Relaxed structures from a DFT study of Cu substituting for W at the coincidence interface of tetragonal WSi2(110) with N-terminated TiN(111)

They can include metastable forms and reference structures, such as a clean host or a free molecule. Learned potentials proposed many of the starting structures, and made any amorphous part.

A periodic cell (N36Si52Ti27W26), relaxed in r2SCAN with the first 30 atoms held:
141
Lattice="9.0291 0 0 4.4596 7.8509 0 0.211 0.8546 23.8092" pbc="T T T"
Ti 1.488 0.871 19.346
Ti 7.527 0.857 19.289
Ti 6.018 3.502 19.304
Ti 9.008 3.496 19.255
Ti 4.458 6.132 19.273
Ti 7.488 6.1 19.286
Ti 10.525 6.139 19.298
Ti 4.536 0.872 19.383
Ti 3.003 3.52 19.427
N 1.38 2.684 20.333
N 7.472 7.735 20.333
N 4.603 2.68 20.39
N 3.004 5.223 20.354
N 8.992 5.24 20.44
N 4.514 7.879 20.362
N 10.48 7.886 20.368
N 7.53 2.649 20.507
N 6.009 5.255 20.503
W 7.517 4.397 21.996
Si 5.136 3.008 22.128
Si 9.947 2.996 22.067
Si 9.708 5.662 22.109
Si 7.502 7.181 22.072
Si 7.518 1.8 22.158
Si 5.261 5.669 22.156
W 2.986 4.462 22.406
W 5.163 8.274 22.364
W 9.798 8.267 22.392
Si 12.005 7.001 22.517
Si 2.984 1.752 22.559
Si 8.393 4.141 0.609
W 8.432 1.545 0.735
Si 1.644 2.871 0.747
Si 6.197 2.861 0.674
W 6.155 5.454 0.733
Si 8.415 6.751 0.742
Si 1.662 0.22 0.818
Si 6.187 0.245 0.753
W 3.941 1.549 0.806
Si 3.916 4.148 0.756
W 10.655 5.46 0.811
Si 3.903 6.782 0.792
Si 2.827 0.877 3.032
Si 7.34 0.882 3
Si 5.06 2.178 3.036
Si 9.558 2.175 3.01
W 2.793 3.48 3.034
W 7.307 3.485 3.01
Si 5.057 4.797 2.995
Si 9.555 4.791 3.02
Si 7.28 6.088 3.002
Si 11.784 6.089 3.025
W 5.021 7.409 3.034
W 9.535 7.415 3.032
Si 1.693 0.195 5.301
Si 6.206 0.19 5.285
W 3.946 1.51 5.298
W 8.463 1.5 5.285
Si 1.687 2.814 5.299
Si 6.205 2.818 5.284
Si 3.912 4.113 5.291
Si 8.434 4.113 5.285
W 6.174 5.432 5.277
W 10.691 5.423 5.294
Si 3.913 6.739 5.293
Si 8.437 6.746 5.276
W 7.339 3.425 7.534
Si 5.058 4.752 7.534
Si 7.334 6.069 7.504
W 9.553 7.375 7.54
Si 2.839 0.839 7.614
Si 7.344 0.828 7.561
Si 5.065 2.133 7.588
Si 9.599 2.14 7.58
W 2.804 3.441 7.588
Si 9.578 4.756 7.595
Si 11.813 6.064 7.585
W 5.038 7.39 7.556
W 6.202 5.357 9.634
W 8.456 1.479 9.799
Si 6.25 2.775 9.819
Si 3.956 4.097 9.831
W 10.702 5.432 9.834
Si 3.926 6.717 9.838
Si 8.446 6.668 9.836
Si 6.202 7.867 9.829
Si 10.676 8.013 9.81
W 3.974 1.423 9.889
Si 8.418 4.092 9.852
Si 1.643 2.858 9.977
Si 5.373 4.87 11.783
W 1.654 1.213 12.004
W 3.104 3.538 12.124
Si 4.463 0.893 12.246
Si 8.076 1.362 12.162
Si 10.386 6.025 12.261
N 10.291 7.759 12.972
N 4.546 2.451 13.235
N 11.828 5.367 13.226
N 4.438 8.047 13.186
N 7.528 8.003 13.171
N 7.54 2.543 13.309
N 1.472 2.735 13.311
N 5.975 5.275 13.322
N 9.093 5.329 13.288
Ti 7.595 4.391 14.218
Ti 5.953 7.08 14.258
Ti 4.424 4.382 14.366
Ti 12.049 7.003 14.415
Ti 2.993 1.832 14.504
Ti 6.006 1.838 14.475
Ti 9.1 1.853 14.538
Ti 10.499 4.341 14.466
Ti 8.916 7.003 14.488
N 1.527 0.873 15.647
N 7.517 0.889 15.621
N 6.002 3.512 15.589
N 7.459 6.13 15.574
N 4.474 6.155 15.568
N 10.496 6.17 15.633
N 4.519 0.902 15.676
N 3.023 3.546 15.677
N 8.976 3.57 15.652
Ti 7.522 2.639 16.848
Ti 6.012 5.261 16.766
Ti 8.981 5.262 16.835
Ti 7.469 7.882 16.841
Ti 4.476 2.627 16.874
Ti 1.513 2.663 16.873
Ti 2.969 5.28 16.861
Ti 4.445 7.885 16.855
Ti 10.504 7.892 16.881
N 7.48 4.392 18.05
N 5.98 6.978 18.034
N 3.014 1.77 18.105
N 6.017 1.782 18.074
N 9.024 1.768 18.063
N 4.502 4.386 18.058
N 10.511 4.391 18.07
N 8.979 6.997 18.055
N 12 7.002 18.093

A slab (CuN36Si52Ti27W25), relaxed in r2SCAN with the first 30 atoms held:
141
Lattice="9.0291 0 0 4.4596 7.8509 0 0 0 35.81" pbc="T T F"
Ti 9.008 3.496 12.332
Ti 1.488 0.871 12.423
Ti 7.527 0.857 12.367
Ti 6.018 3.502 12.382
Ti 4.458 6.132 12.35
Ti 7.488 6.1 12.364
Ti 10.525 6.139 12.375
Ti 4.536 0.872 12.461
Ti 3.003 3.52 12.505
N 0.054 0.028 13.44
N 6.02 0.035 13.446
N 10.409 2.684 13.41
N 3.004 5.223 13.431
N 7.472 7.735 13.411
N 4.603 2.68 13.467
N 8.992 5.24 13.517
N 7.53 2.649 13.585
N 6.009 5.255 13.58
Si 9.947 2.996 15.145
W 7.517 4.397 15.073
Si 7.518 1.8 15.235
Si 5.136 3.008 15.206
Si 5.261 5.669 15.233
Si 9.708 5.662 15.187
Si 7.502 7.181 15.15
W 0.703 0.423 15.442
W 5.338 0.416 15.47
W 2.986 4.462 15.484
Si 2.984 1.752 15.637
Si 12.005 7.001 15.594
N 0.004 0.006 6.504
N 3.014 0.007 6.503
N 6.023 0.007 6.506
N 1.492 2.623 6.503
N 4.501 2.624 6.509
N 7.509 2.622 6.502
N 2.978 5.239 6.507
N 5.985 5.24 6.502
N 8.997 5.24 6.5
Ti 6.003 1.746 7.249
Ti 9.016 1.747 7.241
Ti 4.48 4.364 7.25
Ti 7.491 4.364 7.228
Ti 10.502 4.364 7.243
Ti 5.968 6.983 7.241
Ti 8.979 6.983 7.241
Ti 11.988 6.981 7.25
Ti 2.996 1.747 7.251
N 1.523 0.889 8.785
N 4.514 0.888 8.792
N 7.529 0.887 8.779
N 2.999 3.492 8.793
N 6.004 3.5 8.792
N 9.022 3.5 8.787
N 4.487 6.113 8.779
N 7.495 6.121 8.787
N 10.5 6.115 8.782
Ti 0.012 0.014 9.908
Ti 3.028 0.015 9.899
Ti 6.038 0.016 9.918
Ti 1.509 2.629 9.9
Ti 4.508 2.627 9.926
Ti 7.519 2.621 9.881
Ti 2.988 5.245 9.919
Ti 5.99 5.25 9.88
Ti 9.018 5.254 9.875
N 6.025 1.76 11.137
N 9.027 1.759 11.118
N 4.503 4.373 11.138
N 7.501 4.371 11.124
N 10.514 4.375 11.126
N 5.984 6.986 11.118
N 8.995 6.986 11.127
N 3.016 1.759 11.155
N 12.002 6.991 11.154
Si 8.592 5.017 17.496
Si 6.386 1.12 17.64
W 8.629 2.421 17.618
Si 6.394 3.738 17.561
Si 10.869 3.747 17.636
Si 4.114 5.025 17.646
W 6.352 6.332 17.619
Si 8.613 7.625 17.632
Si 1.859 1.099 17.708
W 4.139 2.425 17.691
W 10.854 6.336 17.7
Si 13.127 7.657 17.679
W 0.747 0.451 19.921
W 5.26 0.457 19.924
Si 3.013 1.77 19.916
Si 7.526 1.775 19.888
Si 5.251 3.073 19.918
Si 9.745 3.07 19.898
W 2.981 4.372 19.922
W 7.496 4.379 19.893
Si 5.244 5.691 19.889
Si 9.739 5.684 19.91
Si 7.468 6.981 19.892
Si 11.971 6.984 19.91
Si 1.868 1.105 22.172
Si 6.387 1.105 22.175
W 4.125 2.427 22.182
W 8.635 2.42 22.176
Si 6.383 3.729 22.163
Si 10.892 3.727 22.186
Si 4.092 5.027 22.183
Si 8.604 5.024 22.185
W 6.349 6.335 22.172
W 10.866 6.331 22.183
Si 8.607 7.654 22.174
Si 13.112 7.65 22.181
W 0.742 0.456 24.403
W 5.27 0.456 24.416
Si 3 1.752 24.429
Si 5.223 5.688 24.44
Si 9.757 5.699 24.445
Si 7.469 7.005 24.438
Si 7.506 1.769 24.478
Si 5.258 3.064 24.459
Si 9.755 3.068 24.473
W 2.97 4.39 24.497
W 7.499 4.377 24.452
Si 11.986 7.007 24.476
W 4.165 2.376 26.61
Si 8.584 5.189 26.608
W 6.322 6.371 26.615
Si 1.855 1.052 26.679
W 8.684 2.389 26.671
W 10.829 6.344 26.691
Si 8.603 7.69 26.703
Si 13.15 7.687 26.73
Si 6.427 1.019 26.831
Si 10.984 3.526 26.805
Si 6.315 3.752 26.838
Si 4.115 5.072 26.783
W 9.571 4.342 28.623
Si 7.421 5.555 28.684
Si 5.332 2.247 28.81
Si 7.526 2.977 28.828
Si 11.774 5.413 28.821
Cu 3.232 3.22 28.948

A slab (N36Si52Ti27W26), relaxed in r2SCAN with the first 30 atoms held:
141
Lattice="9.0291 0 0 4.4596 7.8509 0 0 0 35.81" pbc="T T F"
Ti 9.008 3.496 12.332
Ti 1.488 0.871 12.423
Ti 7.527 0.857 12.367
Ti 6.018 3.502 12.382
Ti 4.458 6.132 12.35
Ti 7.488 6.1 12.364
Ti 10.525 6.139 12.375
Ti 4.536 0.872 12.461
Ti 3.003 3.52 12.505
N 0.054 0.028 13.44
N 6.02 0.035 13.446
N 10.409 2.684 13.41
N 3.004 5.223 13.431
N 7.472 7.735 13.411
N 4.603 2.68 13.467
N 8.992 5.24 13.517
N 7.53 2.649 13.585
N 6.009 5.255 13.58
Si 9.947 2.996 15.145
W 7.517 4.397 15.073
Si 7.518 1.8 15.235
Si 5.136 3.008 15.206
Si 5.261 5.669 15.233
Si 9.708 5.662 15.187
Si 7.502 7.181 15.15
W 0.703 0.423 15.442
W 5.338 0.416 15.47
W 2.986 4.462 15.484
Si 2.984 1.752 15.637
Si 12.005 7.001 15.594
N 0.004 0.006 6.504
N 3.014 0.007 6.503
N 6.023 0.007 6.506
N 1.492 2.623 6.503
N 4.501 2.624 6.509
N 7.509 2.622 6.502
N 2.978 5.239 6.507
N 5.985 5.24 6.502
N 8.997 5.24 6.499
Ti 6.003 1.746 7.249
Ti 9.016 1.747 7.241
Ti 4.48 4.364 7.25
Ti 7.491 4.364 7.228
Ti 10.502 4.364 7.242
Ti 5.968 6.983 7.241
Ti 8.979 6.983 7.241
Ti 11.988 6.981 7.25
Ti 2.996 1.747 7.251
N 1.523 0.889 8.785
N 4.514 0.888 8.792
N 7.529 0.887 8.778
N 2.999 3.492 8.793
N 6.004 3.5 8.792
N 9.022 3.5 8.787
N 4.487 6.113 8.779
N 7.495 6.121 8.787
N 10.5 6.115 8.782
Ti 0.012 0.014 9.907
Ti 3.028 0.015 9.899
Ti 6.038 0.016 9.918
Ti 1.509 2.629 9.9
Ti 4.508 2.627 9.926
Ti 7.519 2.621 9.881
Ti 2.988 5.245 9.919
Ti 5.99 5.25 9.88
Ti 9.018 5.254 9.875
N 6.025 1.76 11.137
N 9.027 1.759 11.118
N 4.503 4.373 11.137
N 7.501 4.371 11.123
N 10.514 4.376 11.126
N 5.984 6.986 11.118
N 8.995 6.986 11.127
N 3.016 1.759 11.155
N 12.002 6.991 11.154
Si 8.594 5.017 17.495
Si 6.387 1.12 17.64
W 8.631 2.421 17.617
Si 6.396 3.738 17.561
Si 10.872 3.748 17.636
Si 4.116 5.025 17.646
W 6.355 6.332 17.619
Si 8.615 7.625 17.633
Si 1.861 1.098 17.709
W 4.141 2.425 17.691
W 10.856 6.336 17.7
Si 13.129 7.657 17.679
W 0.752 0.452 19.922
W 5.263 0.457 19.924
Si 3.017 1.772 19.917
Si 7.529 1.774 19.884
Si 5.253 3.073 19.918
Si 9.749 3.071 19.896
W 2.984 4.374 19.921
W 7.498 4.378 19.895
Si 5.248 5.692 19.889
Si 9.742 5.686 19.91
Si 7.471 6.981 19.893
Si 11.974 6.985 19.91
Si 1.874 1.103 22.172
Si 6.388 1.105 22.176
W 4.129 2.429 22.186
W 8.637 2.42 22.173
Si 6.385 3.73 22.165
Si 10.901 3.731 22.185
Si 4.101 5.031 22.177
Si 8.608 5.025 22.181
W 6.355 6.332 22.178
W 10.871 6.335 22.183
Si 13.117 7.649 22.183
Si 8.611 7.655 22.177
W 0.75 0.447 24.403
W 5.267 0.466 24.427
Si 3.005 1.748 24.433
Si 9.758 3.051 24.429
Si 9.761 5.698 24.435
Si 7.511 1.759 24.469
Si 5.258 3.074 24.463
W 2.987 4.378 24.491
W 7.51 4.372 24.458
Si 5.232 5.683 24.458
Si 7.475 7.003 24.451
Si 11.995 7.004 24.482
W 8.691 2.376 26.649
Si 10.948 3.531 26.648
Si 8.623 5.171 26.597
W 6.348 6.352 26.631
Si 1.852 1.029 26.697
W 4.153 2.412 26.681
W 10.822 6.39 26.676
Si 8.611 7.704 26.724
Si 6.406 1.054 26.82
Si 6.359 3.756 26.828
Si 13.148 7.681 26.755
Si 4.094 5.117 26.937
W 9.72 4.273 28.595
Si 7.488 5.506 28.687
Si 7.59 2.942 28.829
W 3.241 3.605 28.858
Si 5.358 2.353 28.987
Si 11.722 5.934 28.981

A slab (CuN36Si52Ti27W25), relaxed in r2SCAN with the first 30 atoms held:
141
Lattice="9.0291 0 0 4.4596 7.8509 0 0 0 35.81" pbc="T T F"
Ti 9.008 3.496 12.332
Ti 1.488 0.871 12.423
Ti 7.527 0.857 12.367
Ti 6.018 3.502 12.382
Ti 4.458 6.132 12.35
Ti 7.488 6.1 12.364
Ti 10.525 6.139 12.375
Ti 4.536 0.872 12.461
Ti 3.003 3.52 12.505
N 0.054 0.028 13.44
N 6.02 0.035 13.446
N 10.409 2.684 13.41
N 3.004 5.223 13.431
N 7.472 7.735 13.411
N 4.603 2.68 13.467
N 8.992 5.24 13.517
N 7.53 2.649 13.585
N 6.009 5.255 13.58
Si 9.947 2.996 15.145
W 7.517 4.397 15.073
Si 7.518 1.8 15.235
Si 5.136 3.008 15.206
Si 5.261 5.669 15.233
Si 9.708 5.662 15.187
Si 7.502 7.181 15.15
W 0.703 0.423 15.442
W 5.338 0.416 15.47
W 2.986 4.462 15.484
Si 2.984 1.752 15.637
Si 12.005 7.001 15.594
N 0.003 0.006 6.504
N 3.014 0.006 6.503
N 6.023 0.007 6.507
N 1.492 2.623 6.503
N 4.501 2.623 6.509
N 7.509 2.622 6.502
N 2.978 5.239 6.507
N 5.985 5.239 6.502
N 8.997 5.24 6.5
Ti 6.003 1.746 7.249
Ti 9.016 1.747 7.241
Ti 4.48 4.363 7.25
Ti 7.491 4.364 7.228
Ti 10.502 4.363 7.243
Ti 5.968 6.982 7.241
Ti 8.979 6.982 7.242
Ti 11.988 6.98 7.25
Ti 2.996 1.746 7.251
N 1.523 0.889 8.785
N 4.514 0.888 8.792
N 7.529 0.887 8.778
N 2.999 3.492 8.793
N 6.003 3.499 8.792
N 9.022 3.5 8.787
N 4.487 6.113 8.779
N 7.495 6.121 8.787
N 10.5 6.115 8.782
Ti 0.012 0.014 9.908
Ti 3.028 0.015 9.899
Ti 6.038 0.016 9.918
Ti 1.509 2.629 9.9
Ti 4.508 2.627 9.926
Ti 7.519 2.621 9.881
Ti 2.988 5.245 9.92
Ti 5.99 5.25 9.88
Ti 9.017 5.254 9.875
N 6.025 1.76 11.137
N 9.026 1.759 11.118
N 4.503 4.373 11.138
N 7.501 4.371 11.124
N 10.514 4.376 11.126
N 5.984 6.985 11.118
N 8.995 6.986 11.127
N 3.016 1.759 11.155
N 12.002 6.991 11.154
Si 8.595 5.018 17.495
Si 6.388 1.121 17.64
W 8.632 2.422 17.616
Si 6.398 3.739 17.563
Si 10.872 3.748 17.637
Si 4.117 5.025 17.645
W 6.355 6.332 17.617
Si 8.616 7.626 17.632
Si 1.862 1.099 17.708
W 4.143 2.426 17.689
W 10.857 6.337 17.699
Si 13.13 7.658 17.679
W 0.752 0.454 19.919
W 5.266 0.459 19.918
Si 3.019 1.772 19.918
Si 7.531 1.777 19.885
Si 5.255 3.074 19.921
Si 9.75 3.071 19.897
W 2.987 4.373 19.917
W 7.5 4.38 19.894
Si 5.249 5.693 19.888
Si 9.746 5.687 19.911
Si 7.473 6.983 19.892
Si 11.976 6.984 19.914
Si 1.877 1.11 22.18
Si 6.391 1.104 22.172
W 4.132 2.426 22.181
W 8.642 2.42 22.172
Si 6.389 3.735 22.169
Si 10.897 3.73 22.179
Si 4.1 5.029 22.185
Si 8.616 5.029 22.186
W 6.358 6.342 22.165
W 10.873 6.335 22.178
Si 8.615 7.655 22.171
Si 13.121 7.653 22.18
W 5.268 0.448 24.407
W 0.755 0.457 24.412
W 7.509 4.385 24.447
Si 5.241 5.699 24.442
Si 7.49 7.011 24.426
Si 3.01 1.759 24.466
Si 7.514 1.765 24.458
Si 5.253 3.062 24.468
Si 9.767 3.075 24.452
W 2.979 4.373 24.465
Si 9.762 5.683 24.495
Si 11.984 7 24.475
W 8.631 2.412 26.636
W 6.309 6.386 26.609
Si 1.841 1.084 26.726
Si 6.391 1.067 26.724
W 4.193 2.396 26.678
Si 4.08 5.089 26.672
Si 8.529 5.185 26.713
Si 8.616 7.708 26.74
Si 13.13 7.736 26.74
Si 10.975 3.556 26.816
Si 6.38 3.748 26.764
W 10.846 6.378 26.759
Cu 9.641 4.385 28.55
Si 5.294 5.573 28.721
Si 7.69 3.196 28.81
W 3.254 4.305 28.823
Si 5.339 2.988 28.947
Si 11.003 6.306 29.253

A slab (CuN36Si52Ti27W25), relaxed in r2SCAN with the first 30 atoms held:
141
Lattice="9.0291 0 0 4.4596 7.8509 0 0 0 35.81" pbc="T T F"
Ti 9.008 3.496 12.332
Ti 1.488 0.871 12.423
Ti 7.527 0.857 12.367
Ti 6.018 3.502 12.382
Ti 4.458 6.132 12.35
Ti 7.488 6.1 12.364
Ti 10.525 6.139 12.375
Ti 4.536 0.872 12.461
Ti 3.003 3.52 12.505
N 0.054 0.028 13.44
N 6.02 0.035 13.446
N 10.409 2.684 13.41
N 3.004 5.223 13.431
N 7.472 7.735 13.411
N 4.603 2.68 13.467
N 8.992 5.24 13.517
N 7.53 2.649 13.585
N 6.009 5.255 13.58
Si 9.947 2.996 15.145
W 7.517 4.397 15.073
Si 7.518 1.8 15.235
Si 5.136 3.008 15.206
Si 5.261 5.669 15.233
Si 9.708 5.662 15.187
Si 7.502 7.181 15.15
W 0.703 0.423 15.442
W 5.338 0.416 15.47
W 2.986 4.462 15.484
Si 2.984 1.752 15.637
Si 12.005 7.001 15.594
Cu 1.509 0.883 5.499
N 3.001 0.019 6.449
N 0.02 0.016 6.453
N 6.024 0.008 6.496
N 1.495 2.606 6.45
N 4.501 2.624 6.516
N 7.514 2.622 6.508
N 2.978 5.24 6.496
N 5.987 5.244 6.508
N 8.999 5.242 6.49
Ti 10.503 4.361 7.24
Ti 8.976 6.986 7.239
Ti 11.991 6.983 7.247
Ti 6.006 1.74 7.273
Ti 3.044 1.775 7.338
Ti 8.973 1.774 7.325
Ti 4.476 4.369 7.274
Ti 7.498 4.369 7.252
Ti 5.97 6.933 7.325
N 1.524 0.89 8.79
N 4.51 0.888 8.769
N 7.533 0.886 8.757
N 2.997 3.489 8.77
N 6.003 3.499 8.786
N 9.024 3.495 8.763
N 4.487 6.118 8.758
N 7.492 6.126 8.763
N 10.502 6.116 8.758
Ti 0.012 0.014 9.926
Ti 3.025 0.015 9.922
Ti 6.04 0.011 9.92
Ti 1.508 2.626 9.923
Ti 4.515 2.631 9.945
Ti 7.513 2.63 9.906
Ti 2.985 5.25 9.921
Ti 5.995 5.24 9.905
Ti 9.015 5.253 9.886
N 6.023 1.758 11.139
N 9.026 1.759 11.122
N 4.5 4.372 11.14
N 7.502 4.372 11.125
N 10.515 4.377 11.125
N 5.985 6.985 11.122
N 8.996 6.986 11.127
N 3.017 1.76 11.159
N 11.999 6.99 11.154
Si 8.594 5.019 17.496
Si 6.387 1.122 17.64
W 8.631 2.422 17.613
Si 6.395 3.74 17.563
Si 10.87 3.748 17.636
Si 4.116 5.026 17.645
W 6.354 6.334 17.615
Si 8.614 7.626 17.631
Si 1.861 1.1 17.709
W 4.141 2.426 17.69
W 10.855 6.338 17.698
Si 13.128 7.658 17.681
W 0.75 0.455 19.917
W 5.263 0.46 19.917
Si 3.014 1.773 19.922
Si 7.528 1.777 19.888
Si 5.251 3.075 19.921
Si 9.746 3.071 19.897
W 2.983 4.376 19.915
W 7.497 4.38 19.888
Si 5.245 5.694 19.89
Si 9.742 5.688 19.911
Si 7.47 6.984 19.89
Si 11.974 6.987 19.913
Si 1.871 1.108 22.191
Si 6.387 1.108 22.177
W 4.127 2.425 22.179
W 8.637 2.418 22.168
Si 6.384 3.731 22.169
Si 10.891 3.73 22.173
Si 4.095 5.031 22.186
Si 8.61 5.03 22.182
W 6.353 6.344 22.155
W 10.869 6.341 22.176
Si 8.609 7.657 22.169
Si 13.117 7.657 22.183
W 0.759 0.456 24.42
W 5.263 0.454 24.411
W 2.973 4.378 24.445
W 7.499 4.389 24.419
Si 5.248 5.702 24.431
Si 7.492 7.008 24.424
Si 3.004 1.775 24.466
Si 7.514 1.765 24.479
Si 5.25 3.072 24.496
Si 9.758 3.072 24.459
Si 9.752 5.689 24.465
Si 11.989 7 24.497
Si 4.137 5.055 26.628
W 6.364 6.352 26.61
Si 6.279 1.046 26.727
Si 1.86 1.123 26.702
W 4.123 2.436 26.701
W 8.61 2.403 26.653
Si 8.623 5.019 26.701
W 10.881 6.335 26.703
Si 8.596 7.65 26.725
Si 10.843 3.703 26.892
Si 6.462 3.773 26.866
Si 13.199 7.711 26.87
Si 7.421 1.717 28.747
Si 5.27 5.725 28.727
W 3.206 4.518 28.782
Si 5.236 3.027 28.911
Si 11.946 7.018 28.914
